- Sr3O2(CN2) [P-3m1]: HSE computed direct band gap 4.76 eV
- ZnHfN2 (zinc hafnium nitride) [P3m1]: r2SCAN, averaged at 300 K avg. m_h* 0.58 m₀
- LiNiH2 (lithium nickel hydride) [P4/mmm]: r²SCAN volume 7 Å3/atom
- LiScSe2 (lithium scandium selenide) [Fd-3m]: r2SCAN+rVV10 lowest optical phonon frequency at Γ 86 cm^-1, maximum zone-center phonon frequency with LO-TO splitting 335 cm^-1
- RhSi2P2 [P21/c]: r²SCAN net magnetization 0.0 μB/atom
- intermetallic Sr2Pd3Ag [P63/mmc]: GGA-PBEsol ω_log 11.4 meV, product λ⟨ω²⟩ of EPC constant and mean square phonon frequency 28 meV²
- Cs3AuTe2 [R-3c]: r²SCAN ε_elec from r2SCAN 3.76
- CuAl2AsSe2 [I-4m2]: AMSET in r2SCAN with spin-orbit coupling hole mobility at 300 K (AMSET) 48 cm2/V·s, AMSET power factor S²σ at optimal hole doping at 300 K 16.4 μW/(cm K²), Seebeck coefficient calculated with AMSET at 300 K and a hole concentration of 10¹⁹ cm⁻³ 372 uV/K